Computed values

aqueous cleavage of the P-O bond of PO(OH)2-OPO(OH)2 (a cluster model of phosphosilicate glass) by F⁻, 3 more H2O in the explicit shell, etchant at 1 mol/L, alternative route, not the lowest found, dissociative (bond breaks first) / ωB97M-V/C-PCM//B3LYP-D4 (remark: this method missed its lab check; rough, as a constrained structure stands in for a saddle) / free energy of activation ΔG_act (25 °C, max. rise from reactants or any prior minimum) 120.1 kJ mol⁻¹
a-Ga-Zn-O (cation ratio Ga:Zn = 1:1), Zn atom (bonded to 4 O; 3.61 Å from the defect) at an O vacancy (charge +2; the missing O was bonded to 3 Ga; nearest metals Ga at 1.8 Å, Ga at 1.8 Å, Ga at 2.3 Å, Zn at 3.3 Å and Zn at 3.4 Å) / HSE06 on r2SCAN geometries (remark: such values missed their lab check; a learned potential made the glass; includes a lasting rearrangement of the glass; the sign means little, as η is near 1) / ⁶⁷Zn quadrupolar coupling constant C_Q 21.7 MHz
the fourth intermediate in the aqueous cleavage of the Si-N bond of Si(NH2)F2-N(SiH3)2 (a cluster model of silicon nitride) by water (helped by NH3), 3 further explicit waters, etchant at 1 mol/L, associative path; at this point: adduct / ωB97M-V/SMD//B3LYP-D4 / Si-N WBO (bond to leaving group) 0.60 / IAO net charge q(Si) of the central atom 1.84 e / IAO-derived partial atomic charge on the N being displaced -1.32 e
reactant complex of the gas-phase protonolysis Pt(acac)2 + CH3CH(CH3)OH → Pt(CH3CH(CH3)O)(acac) + Hacac, singlet; Hacac: acetylacetone (enol), acac: acetylacetonate / ωB97M-V//ωB97X-D3(BJ) (remark: not checked against measurements) / H(298 K) − ΣH(free reactants, 298 K) -34.2 kJ mol⁻¹
Si(100)-(2×1), with one Cl on each dimer atom, one impact of a neutral 50 eV Ar atom, incident at 30° from the normal, on a line that passes 1.64 Å from Cl 1.9 Å above the top and 1.67 Å from Si at the top, slab at 0 K, at the moment of the greatest force on the projectile / r2SCAN molecular dynamics (remark: one trajectory, not a mean) / force acting on the projectile 34.4 eV/Å / distance between the projectile and the nearest Si atom 1.51 Å / kinetic energy (KE) of the impinging particle 11.43 eV
180-degree domain wall lying in (100) in ferroelectric Pca21 HfO2, tetragonal pattern kept, polar layers shifted by half a cell, -3% biaxial strain perpendicular to the polar axis / HSE06 on r2SCAN+rVV10 geometries (remark: not checked against measurements) / wall-migration barrier for the entire wall advancing one step, each O staying in its own cation tetrahedron 1.7 mJ/m²
the reaction HCHO* → CH2* + O* on Mo(110) precovered with 6.2 I per nm², 1.12 nm² cell / harmonic transition-state theory on RPBE//rev-vdW-DF2 (remark: any barrier to entering the layer is left out) / log₁₀ of the reaction probability per gas-surface collision at 300 °C, without blocking by the layer -5.2
CaF2 [Fm-3m], Mg migration by the vacancy mechanism, path: the lowest for long-range travel, on Ca's site, paired with a vacancy of Ca, charge -2 / HSE (remark: not checked against measurements) / minimum eigenvalue of ΔP_ij = P_ij(saddle) − ⟨P_ij(ground state)⟩, averaged over orientations, P being the elastic dipole tensor (positive for expansion) -1.2 eV / middle principal value of the elastic dipole difference between the transition state and the orientational average of the ground state, positive for expansion 7.9 eV / ΔP_max, largest principal elastic dipole of the transition state after subtracting the orientation-averaged ground-state dipole (positive for dilatation of the crystal) 13.9 eV
clean TiN(100), Si atom (in SiH3; bonded to 3 H, and to N of the surface) of reacted SiH3Cl (split into SiH3 (on N and Ti) and Cl (on Ti)), surface coverage 0.86 nm⁻² / RPBE ΔSCF on r2SCAN+rVV10 geometries (remark: its lab check passed, but had no case like this; other products may be lower) / BE(Si 2p3/2) relative to the Fermi edge with single-line experimental calibration 101.58 eV
gallium(III) nitride (GaN), boron–manganese defect pair (B_Ga–Mn_Ga), charge -1, C1 symmetry, local vibrational mode: the 6th highest of 7, in a phonon gap / r²SCAN / fraction of the mode's kinetic energy localized on the defect's B atom 0.25 / fraction of the mode's kinetic energy on one N atom 1.71 Å from the defect B atom 0.15 / fraction of the mode's kinetic energy on one N atom 1.69 Å from the defect B atom 0.15 / fraction of the mode's kinetic energy on one N atom 1.66 Å from the defect B atom 0.12 / fraction of the mode's kinetic energy on one N atom 1.58 Å from the defect B atom 0.12 / vibration angle of the defect's B atom with respect to the c-axis 34 deg
SiO2(101) (α-cristobalite, single SiOH: 4.9 nm⁻²), Ru atom (in HORu; bonded to O, and to 2 O of the surface) of the adsorbed product of the step O-Ru(EtCp)* + H2O + H2O → O-Ru(OH)* + EtCpH + H2O (earlier: Ru(EtCp)(dmpd) binds at O-H and loses dmpd as Hdmpd; dmpd = 2,4-dimethylpentadienyl), surface coverage 0.61 nm⁻² / r2SCAN on r2SCAN+rVV10 geometries (remark: the product may have lower forms; less sure, as electrons probably drifted into a level that the hole pulls down) / q_Bader(Ru) with the core hole (hole charge included) 1.18 e / Ru local spin moment in the core-ionized state 2.48 μB / Bader electron gain ΔN of the adsorbate in response to core ionization (overestimates the transferred charge) 0.69
Ru(PhEt) adsorbed on Ru(10-15) precovered with 13.3 O per nm², 1.35 nm² cell, PhEt: ethylbenzene / optB88-vdW//rev-vdW-DF2 (remark: the same calculation in rev-vdW-DF2 missed its lab check on clean surfaces; the search may have missed a lower arrangement of the layer) / E_form (ref. Ru(s), CH4(g), H2(g)) 6.32 eV
intermediate in the aqueous cleavage of the Si-Si bond of SiH2(OH)-SiH3 (a cluster model of silicon) by HF with H3O⁺, 3 further explicit waters, etchant at 1 mol/L, its parts already together, associative path; at this point: adduct / B3LYP-D4/C-PCM / r(Si–Si_leaving) 2.347 Å / new-bond length d(Si–F) 1.705 Å / entering group–reaction centre–leaving group bond angle 100 deg
anatase TiO2 [I41/amd], N on O's site next to N on O's site, charge +1, spin 1/2, about Cs symmetry, nucleus: O with 3 Ti at 1.84 to 1.95 Å, 2.63 Å from the atom with the most spin / r2SCAN on HSE06 geometries (remark: this charge is never the stable one; in a test radical the isotropic part was over 25% off the all-electron value) / ¹⁷O isotropic hyperfine coupling constant -0.63 MHz / ¹⁷O dipolar hyperfine coupling T (A∥ = a_iso + 2T) -1.32 MHz
the reaction O3* → O2* + O* on Rh(211) precovered with 1.7 (Cp) per nm², 1.78 nm² cell / harmonic transition-state theory on optB88-vdW//rev-vdW-DF2 (remark: the same calculation in rev-vdW-DF2 missed its lab check on clean surfaces' barriers; the search may have missed a lower arrangement of the layer; no saddle was found on the path) / log₁₀ of the reaction probability per gas-surface collision at 300 °C, without blocking by the layer 0.0
rearranged clean β-Si3N4(0001) following N → 3 Br substitution at 1.3 sites/nm², removal of one surface atom as SiBr4(g), in-plane supercell area: 1.50 nm2 / RPBE//r2SCAN+rVV10 (remark: not checked against measurements; a rebuilt layer, which a real surface needn't reach; an upper bound) / E_removal (easiest site found, any ligands from the surface) 7.36 eV
an O vacancy with added F near the interface of monoclinic HfO2(001) on amorphous SiO2, 2.5 Å into the monoclinic HfO2 from interface 1 / r²SCAN (remark: one site in one model; not checked against measurements) / binding energy (positive if bound) relative to interstitial F 3.4 Å into the monoclinic HfO2 (Fermi level at the VBM of monoclinic HfO2) 3.65 eV / binding energy (positive if bound) relative to interstitial F 3.4 Å into the monoclinic HfO2 (Fermi level at mid-gap of monoclinic HfO2) 3.65 eV / binding energy (positive if bound) relative to interstitial F 3.4 Å into the monoclinic HfO2 (Fermi level at the CBM of monoclinic HfO2) -0.28 eV
4H-silicon carbide, chlorine–titanium defect pair (Cl_C–Ti_Si), 4H polytype, charge -1, spin 1, on the quasi-cubic site of C and the quasi-cubic site of Si, about Cs symmetry, nucleus: Si with 4 C at 1.81 to 1.91 Å, 3.17 Å from the atom with the most spin, mean of 2 alike / PBEsol on HSE06 geometries / N↑ − N↓ in the atom's Voronoi cell 0.014 electrons
monoclinic gallia, lead-on-gallium substitution, Ga site surrounded by 6 O atoms averaging 2.00 Å away, m_tot(q = +1) = 0 μB, m_tot(q = 0) = 1 μB / DD-r2SCAN (remark: one charge is never the lowest (negative U)) / configuration coordinate displacement ΔQ for the +1/0 transition 2.47 amu^½ Å / max. atomic displacement, +1/0 0.19 Å
Ni(CH2CHCH2)Cp adsorbed on Ni/Si-terminated NiSi(111) precovered with 3.5 CH3 per nm², periodic surface cell of 1.16 square nanometres / rev-vdW-DF2 / adsorbate net charge from Bader charge analysis -0.70 e / work function change upon adsorption, ΔΦ -0.44 eV / harmonic ν_max of the adsorbate 3152 cm⁻¹
hydrolysis of the Zr–O bond in the ZrO2 cluster model Zr(OH)F2-OZr(OH)3 by H2O in aqueous solution, hydrolytic cleavage in neat water with 3 additional explicit waters / ωB97M-V/SMD//B3LYP-D4 (remark: this method missed its lab check; the metal has fewer neighbors than in many solids, so may react far more easily than its film; the metal may hold too few waters; ωB97M-V's barriers on metals are below measured ones; forms with a further bridge, which can be much lower, were left out) / free energy of activation ΔG_act (25 °C, max. rise from reactants or any prior minimum) 53.0 kJ mol⁻¹ / log10 of the per-bond transition state theory rate in s⁻¹ at 25 °C in pure H2O 3.5
germanium (Ge), interstitial zinc atom, experimental lattice constant, charge state +1, S = 1/2, approximately Td symmetry / DD-PBE0 on HSE06 geometries (remark: probably depends on the cell's size) / total spin-up minus spin-down population of the Ge atoms 0.79 electrons / total spin-up minus spin-down population of the Zn atoms 0.21 electrons
gaseous TiF4(thf), name: tetrafluoro(tetrahydrofuran)titanium / binary-encounter-Bethe (BEB) theory on G0W0 levels//ωB97X-D3(BJ) (remark: not checked against measurements) / total electron impact ionisation cross-section at 12 eV 0.0244 Å² / total electron impact ionisation cross-section at 15 eV 0.725 Å² / total electron impact ionisation cross-section at 20 eV 4.27 Å² / total electron impact ionisation cross-section at 30 eV 10.5 Å² / total electron impact ionisation cross-section at 50 eV 16.7 Å² / total electron impact ionisation cross-section at 70 eV 18.9 Å²
non-crystalline In–Ga–Zn oxide with [In]:[Ga]:[Zn] = 1:2:1, O atom (bonded to 2 Ga and 1 Zn; 2.73 Å from the defect) at an O vacancy with one H 2.3 Å away (charge -1; as H on metal; the missing O was bonded to 1 In, 2 Ga and 1 Zn; the metals nearest to the vacant site are Ga at 1.6 Å, In at 1.7 Å, Ga at 2.5 Å, Zn at 2.6 Å and In at 3.7 Å) / LAK on r2SCAN geometries (remark: such values missed their lab check; a learned potential made the glass; metals trap two of the electrons, and in HSE06 such forms are almost never as stable as charge +1) / nuclear quadrupole coupling constant C_Q of ¹⁷O 5.05 MHz